Simulation summary

According to PBE0-D3(BJ)//ωB97X-D3(BJ), dissociative electron ionisation of an isolated SeO<sub>2</sub>F<sub>2</sub> molecule giving neutral SeOF<sub>2</sub>, O⁺ and 2 outgoing electrons (remark: not checked against measurements) has a thermochemical threshold energy at 0 K of 15.93 eV.

According to r²SCAN, W migration by the interstitial mechanism in V2N (space group P-31m) (remark: not checked against measurements; a lower path may be missing) has a migration barrier (within the (001) plane) of 1.99 eV, a solution energy at the highest saddle (against bulk W) of 8.46 eV and a migration barrier as a true interstitial, never resting on a host atom's site of 2.40 eV.

According to PBEsol ΔSCF on r2SCAN+rVV10 geometries, a surface O atom (bonded to 3 Hf, and to Mo of the adsorbate; 1.1 Å below the adsorbate-free surface's top heavy atom) beside intact adsorbed MoO2Cl2 on (-111)-oriented monoclinic HfO<sub>2</sub> after surface hydroxylation (2.3 × 10¹⁴ terminal and 2.3 × 10¹⁴ bridging OH groups/cm²) (adsorbate coverage of 0.76 per nm²) (remark: its lab check passed, but had no case like this) has a core-level O 1s binding energy (from the vacuum level of the adsorbate-free surface, calibrated to one measured line) of 535.62 eV and a core-level O 1s binding-energy shift (relative to the substrate's own line) of 0.27 eV.

At the r2SCAN+rVV10 level, vacancy-compensated Ni-doped Pca2₁ Hf<sub>0.5</sub>Zr<sub>0.5</sub>O<sub>2</sub>, Ni on 9.38% of cation sites and vacancies on 4.69% of O sites (cell and ions relaxed to zero stress, single Zr<sub>15</sub>Hf<sub>14</sub>Ni<sub>3</sub>O<sub>61</sub> SQS cell) shows a mean static permittivity (at fixed strain) of 22.9, a static permittivity along the long axis a (at fixed strain) of 19.4, a static permittivity along b (at fixed strain) of 23.5 and a static permittivity along the polar axis c (at fixed strain) of 25.8.

At the HSE06 level, H at an interstitial site paired with H at an interstitial site in hexagonal La<sub>2</sub>O<sub>3</sub> (charge -1, spin 1/2, about C2 symmetry, nucleus: O with 4 La at 2.35 to 2.47 Å and 1 H at 2.46 Å, 2.46 Å from the atom with the most spin, mean of 2 alike) (remark: this charge is never the stable one) shows an isotropic ¹⁷O hyperfine coupling a of -12.5 MHz, an axial ¹⁷O hyperfine coupling b (A∥ = a + 2b) of -9.85 MHz, a quadrupole coupling eQVzz/h of ¹⁷O of 0.44 MHz, a field-gradient asymmetry η of 0.89, a net spin on the atom (in its Voronoi cell) of 0.055 electrons and a net s spin on the atom (in its PAW sphere) of 0.002 electrons.

At the transition-state theory on ωB97M-V//r2SCAN+rVV10 level, the reaction [C4H8O]H* + Hf(NMe2)4 → [C4H8O]Hf(NMe2)3* + HNMe2 (Hf(NMe2)4 = tetrakis(dimethylamido)hafnium) at a full inhibitor layer of butanal (bound by butanal + H* → C4H9O*; 3.0 per nm²) on hydroxylated m-ZrO<sub>2</sub>(-111), bridging OH coverage 4.5 nm⁻² (surface cell area 1.33 nm², p = 10 Pa) (remark: not checked against measurements; with estimated vibrations) shows a log10 of the rate constant of desorption of the gaseous product in s⁻¹ (250 °C) of 12.4.

According to ωB97M(2)//ωB97M-V, the gas-phase reaction Ti(nBu)(NMe2)3 → TiH(NMe2)3 + C4H8 (C4H8: 1-butene) (remark: not checked against measurements) has an activation enthalpy at 298 K (one step) of 147.8 kJ/mol.

At the r²SCAN level, substitutional aluminum on an tantalum site in a-Ta<sub>75</sub>Si<sub>25</sub> (sample mean, one value per site) (remark: a learned potential made the glass) shows a Bader charge of Al of 0.96 e, a Bader volume of Al of 10.0 Å³, a magnetic moment of Al of 0.0 μB and a distance from Al to its nearest atom of 2.49 Å.

According to PBE0-D3(BJ)/SMD//B3LYP-D4, the aqueous oxidation of the Si-H bond of Si(OH)F2-H by peracetic acid (3 further explicit waters, etchant at 1 mol/L, multistep oxidation) (remark: this method missed its lab check) has a Gibbs energy of the fourth transition state relative to the separated reactants (H-O forms, Si-H breaks and O-O breaks, 25 °C) of 72.6 kJ/mol and a Gibbs energy of the product complex relative to the separated reactants (25 °C) of -436.5 kJ/mol.

At the HSE06 on r2SCAN geometries level, an O atom (bonded to 1 Ga and 3 Zn; 2.53 Å from the defect) at an O vacancy holding two H (charge 0; as two H on metals; the missing O was bonded to 1 In, 1 Ga and 2 Zn; nearest metals Ga at 1.8 Å, Zn at 2.0 Å, In at 2.2 Å, Zn at 2.3 Å and In at 3.6 Å) in InGaZnO<sub>4</sub> (amorphous, quench rate = 270 K/ps) (remark: such values missed their lab check; a learned potential made the glass; the sign means little, as η is near 1) shows a quadrupole coupling C_Q of ¹⁷O of -2.33 MHz.

According to r2SCAN+rVV10, yttrium-doped wurtzite Zn<sub>0.67</sub>Mg<sub>0.33</sub>O (12.5% of the cation sites) with 6.25% compensating cation vacancies (zero stress, one Zn<sub>23</sub>Mg<sub>16</sub>Y<sub>6</sub>O<sub>48</sub> special quasirandom structure (SQS), single-domain) (remark: not checked against measurements) has an elastic constant C11 of 143 GPa, an elastic constant C12 of 93 GPa, an elastic constant C13 of 81 GPa, an elastic constant C33 of 143 GPa and an elastic constant C44 of 34 GPa.

According to rev-vdW-DF2 with spin-orbit coupling, 3-layer InSe in γ-type (AbbA BccB CaaC) stacking (stacking written from the bottom layer up, anion sites capitalized, field-effect doping with two symmetric gates, 300 K electronic temperature, no relaxation upon doping) (remark: not checked against measurements) has a share of the carriers on layer 1 from the bottom with 0.3×10¹³ holes per cm² of 0.27, a share of the carriers on layer 2 from the bottom with 0.3×10¹³ holes per cm² of 0.47, a share of the carriers on layer 3 from the bottom with 0.3×10¹³ holes per cm² of 0.27, a share of the carriers on layer 1 from the bottom with 0.3×10¹³ electrons per cm² of 0.30, a share of the carriers on layer 2 from the bottom with 0.3×10¹³ electrons per cm² of 0.36 and a share of the carriers on layer 3 from the bottom with 0.3×10¹³ electrons per cm² of 0.34.

According to r2SCAN ΔSCF on r2SCAN+rVV10 geometries, an S atom (in C2H5S; bonded to C, and to Ga of the surface; accepting an H bond from O) of the adsorbed product of the step OH* + EtSH → SEt* + H2O on hydroxyl-covered β-Ga<sub>2</sub>O<sub>3</sub>(010) slab with 5.8 terminal and 5.8 bridging OH per nm² of surface (adsorbate coverage of 0.73 per nm²) (remark: not checked against measurements; the product may have lower forms) has a core-level S 2p3/2 binding-energy shift (relative to S bonded to H and C in gaseous EtSH) of -2.35 eV, an initial-state part of the S 2p3/2 shift (relative to S bonded to H and C in gaseous EtSH) of -0.37 eV and a final-state (screening) part of the S 2p3/2 shift (relative to S bonded to H and C in gaseous EtSH) of -1.98 eV.

At the r2SCAN+rVV10 level, the reaction O-H* + HfCp(NMe2)3 → O-Hf(C5H5)(NMe2)2* + HNMe2 (HfCp(NMe2)3 = (cyclopentadienyl)tris(dimethylamido)hafnium) at a full inhibitor layer of 2,2,6,6-tetramethyl-3,5-heptanedione (enol) (bound by Hthd + OH* → C11H19O2* + H2O; 1.4 per nm²) on amorphous SiO<sub>2</sub> surface bearing 4.1 OH groups per nm² (supercell area of 1.45 nm²) (remark: not checked against measurements; one patch of a glass that a learned potential made; the reference layer relaxed to a lower form; the slab has a lower form) shows a transition-state energy (relative to the separated reactants) of 0.40 eV, an activation barrier (from the adsorbed state) of 1.28 eV, a shift of the transition-state energy by the inhibitor (inhibited less uninhibited surface, each at its best site) of 1.99 eV, a reaction energy (from the separated reactants to the adsorbed products) of 0.10 eV and a reaction energy (from the separated reactants to the separated products) of -0.23 eV.

At the scalar-relativistic LDA level, an isolated pair of neutral O and Zn atoms (lowest electronic state found, classical scattering by the repulsive part of the potential, by centre-of-mass energy) (remark: not checked against measurements) shows a momentum-transfer cross section (at 100 eV) of 2.20 Å², a momentum-transfer cross section (at 300 eV) of 1.26 Å², a momentum-transfer cross section (at 1000 eV) of 0.616 Å² and a momentum-transfer cross section (at 3000 eV) of 0.278 Å².

At the rev-vdW-DF2 on r2SCAN+rVV10 geometries level, the reaction Si-H + H2S → Si-SH + H2 of one molecule with one Si-H bond in hydrogenated amorphous silicon carbon nitride (SiCN:H) with 39 at.% H (model composition Si<sub>36</sub>N<sub>22</sub>C<sub>28</sub>H<sub>54</sub>) (averaged over 3 representative bonds) (remark: barely checked against measurements; the glass is a bond-switching model; probably about 0.2 eV too low, to judge by coupled cluster on molecules) shows a transition-state energy (relative to the free gas and the empty glass) of 1.71 eV and an activation barrier (from the molecule's lowest state beside the bond) of 2.09 eV.

According to r2SCAN+rVV10, the reaction Ru(EtCp)2 → C14H17Ru* + H* (by C-H scission, with the H going to the surface's N; Ru(EtCp)2 = bis(ethylcyclopentadienyl)ruthenium) on pristine (100) surface of TiN (supercell area of 1.16 nm²) (remark: this method missed its lab check on barriers; crowded by its periodic images; its electronic state is in doubt) has an activation barrier (from the adsorbed state) of 0.98 eV.

At the r2SCAN+rVV10 level, zinc blende Ga0.75Sc0.25N with O on 6.25% of the anion sites and compensating vacancies on 2.08% of the cation sites (stress-free, one quasi-random Ga35Sc12N45O3 cell) shows a volume per cation site of 24.06 Å³.

At the scalar-relativistic r2SCAN level, a free pair of neutral palladium and barium atoms (putative electronic ground state) shows a highest occupied orbital energy (1.4 Å apart) of -3.06 eV, a highest occupied orbital energy (1.5 Å apart) of -3.04 eV, a highest occupied orbital energy (1.6 Å apart) of -3.05 eV, a highest occupied orbital energy (1.8 Å apart) of -3.12 eV, a highest occupied orbital energy (2 Å apart) of -3.23 eV and a highest occupied orbital energy (2.2 Å apart) of -3.32 eV.

According to r2SCAN+rVV10, an O atom (in O3Ru; bonded to Ru) of the adsorbed product of the step RuO4 → RuO3* + O* on bare Cu(111) slab (adsorbate coverage of 1.14 per nm²) (remark: the product may have lower forms) has a bond length O-Ru of 1.66 Å and a height above the adsorbate-free surface's top heavy atom of 3.4 Å.

At the r2SCAN ΔSCF on r2SCAN+rVV10 geometries level, a Si atom (in C4H12NSi; bonded to 2 C and N, and to N of the surface) of reacted SiMe3(NMe2) (split into C4H12NSi (on Ga and N) and CH3 (on Ga)) on bare, unpassivated (10-10) GaN (adsorbate coverage of 1.01 per nm²) (remark: not checked against measurements; other products may be lower) shows a core-level Si 2p3/2 binding-energy shift (relative to Si bonded to N and 3 C in gaseous SiMe3(NMe2)) of 0.55 eV, an initial-state part of the Si 2p3/2 shift (relative to Si bonded to N and 3 C in gaseous SiMe3(NMe2)) of 1.96 eV and a final-state (screening) part of the Si 2p3/2 shift (relative to Si bonded to N and 3 C in gaseous SiMe3(NMe2)) of -1.41 eV.

At the LDA level, magnesium- and zirconium-codoped wurtzite GaN, with 8.33% and 8.33% of cation sites occupied, respectively ((0001) film, biaxial strain ε = +2%, one Ga<sub>40</sub>Mg<sub>4</sub>Zr<sub>4</sub>N<sub>48</sub> quasirandom cell, no domain walls) (remark: not checked against measurements) shows an elastic constant C11 of 294 GPa, an elastic constant C12 of 113 GPa, an elastic constant C13 of 101 GPa, an elastic constant C33 of 286 GPa and an elastic constant C44 of 88 GPa.

At the r2SCAN+rVV10//rev-vdW-DF2 level, the reaction Al(EtCp)(CH3)* → Al(CH3)* + (EtCp)* on Al/Ni-terminated NiAl(110) (remark: this method puts whole depositions too far uphill) shows a reaction energy (each species adsorbed separately) of -0.26 eV.

According to HSE06, Ga on Sb's site in rhombohedral Sb2Te3 (space group R-3m) (remark: a further charge may be stable; this method missed its lab check) has a highest stable charge of 0.00 e and a lowest stable charge of -2 e.

According to r2SCAN+rVV10, the reaction Al-N + HBr → Al-Br + H-N of one molecule with one Al-N bond in vitreous AlN (in the pristine host without the molecule, for one 1.87 Å bond chosen as representative, with 4 N around the target Al and 3 Al around the leaving N, at 110° and 114° to the bond) (remark: a learned potential made the glass) has a Bader charge of the attacked Al of 2.41 e and a Bader charge of the leaving N of -2.34 e.

At the r2SCAN+rVV10 level, a wurtzite Al<sub>0.67</sub>Sc<sub>0.33</sub>N(0001) film sandwiched between two Pt(111) electrodes under short-circuit boundary conditions (8 cation planes thick, ordered alloy with zigzag chains of the rarer cation, fcc Pt strained to fit the film, single domain, with 1 N added for each outermost cation at its top interface, polarized toward the top interface, at the interface that the polarization points toward) (remark: not checked against measurements) shows an areal density of contacts from the film's N to the electrode's Pt of 21.7 per nm², a shortest length of contacts from the film's N to the electrode's Pt of 1.96 Å, a mean length of contacts from the film's N to the electrode's Pt of 2.05 Å, an areal density of contacts from the film's Sc to the electrode's Pt of 10.9 per nm², a shortest length of contacts from the film's Sc to the electrode's Pt of 3.40 Å and a mean length of contacts from the film's Sc to the electrode's Pt of 3.51 Å.

According to r²SCAN, Sm:HfO<sub>2</sub> in the antipolar Pbca phase, 12.5 cation% Sm, with compensating V_O on 3.12% of O sites (cell and ions relaxed to zero stress, single Hf<sub>28</sub>Sm<sub>4</sub>O<sub>62</sub> SQS cell) (remark: not checked against measurements) has a shortest edge of the pseudocubic cell of 5.082 Å, a middle edge of the pseudocubic cell of 5.142 Å and a longest edge of the pseudocubic cell of 5.247 Å.

At the r2SCAN + spin-orbit coupling + Boltzmann transport with a constant mean free path level, LaAu2Si2 (space group I4/mmm) (r2SCAN structure) (remark: the same calculation in r2SCAN missed its lab check) shows an apparent carrier density from the size of the mean Hall coefficient at 295 K of 1.76 ×10²² cm⁻³ and a Hall mobility at 295 K per nm of mean free path of 2.03 cm²/(V s).

At the r²SCAN level, F on O's site in HfZrO4 (space group Cmmm) (on the 4g site with 1 Hf + 2 Zr neighbours at a mean 2.10 Å) shows a unpaired electrons (charge +1) of 0.0 and a unpaired electrons (charge 0) of 1.

At the PBE0-D3(BJ)//ωB97X-D3(BJ) level, the reaction IrH(PF<sub>3</sub>)(g) + e⁻ → IrH⁺(g) + PF<sub>3</sub>⁻(g) + e⁻ (remark: not checked against measurements; includes a large, rough spin-orbit shift) shows a thermochemical threshold energy at 0 K of 11.32 eV.

According to r2SCAN on HSE06 geometries, an In-site vacancy in bixbyite In<sub>2</sub>O<sub>3</sub> (space group No. 206) (charge +2, spin 3/2, on the In site with 6 O at a mean 2.19 Å, about C2 symmetry, nucleus: In with 6 O at 2.13 to 2.23 Å, 2.18 Å from the atom with the most spin, mean of 2 alike) (remark: a lower, rearranged state exists; the state is in doubt; the ground state is unsure) has a quadrupole coupling eQVzz/h of ¹¹⁵In of 147 MHz and a net spin on the atom (in its Voronoi cell) of -0.007 electrons.

At the r2SCAN-D4/SMD//B3LYP-D4 with 12 explicit outer waters level, the solution-phase binding step F⁻ + [BiF<sub>4</sub>(H<sub>2</sub>O)]⁻ ⇄ [BiF<sub>5</sub>]²⁻ + H<sub>2</sub>O (solvent: water) (remark: the same calculation in ωB97M-V/SMD missed its lab check; the method's mean absolute error on like measurements is 1.9 log units) shows a log10 of the binding constant at 25 °C of -0.6.